r²SCAN gives orthorhombic C1 Mo1 N2 Nb3 (space group Imm2, No. 44) an electron-phonon coupling constant λ of 0.910 and an electron mean free path at room temperature of 2.951 nm.
r²SCAN gives cubic Al1 O1 Sc3 (space group Pm-3m, No. 221) an electron-phonon coupling constant λ of 0.406 and an electron mean free path at room temperature of 4.546 nm.
r²SCAN gives monoclinic Hf2 Mo1 N2 V1 (space group Pm, No. 6) an electron-phonon coupling constant λ of 0.433 and an electron mean free path at room temperature of 3.987 nm.
r²SCAN predicts that ZrTi3Si4 (space group Pm) has an electron-phonon coupling constant λ of 0.129 and an electron mean free path at room temperature of 14.93 nm.
GGA-PBEsol gives orthorhombic Al1 Au1 Ta2 (space group Cmm2, No. 35) (using the Ta₂AuZn cell parameters) (remark: doubtful) an electron-phonon coupling constant λ of 0.393.
GGA-PBEsol predicts that LiRhAl2 (space group Fm-3m) has an electron-phonon coupling constant λ of 0.380 and an electron mean free path at room temperature of 10.62 nm.
GGA-PBEsol gives cubic BaNbO₃ an electron-phonon coupling constant λ of 0.199 and an electron mean free path at room temperature of 17.79 nm.
GGA-PBEsol predicts that Ta3W (space group P2/m) has an electron-phonon coupling constant λ of 0.613 and an electron mean free path at room temperature of 5.682 nm.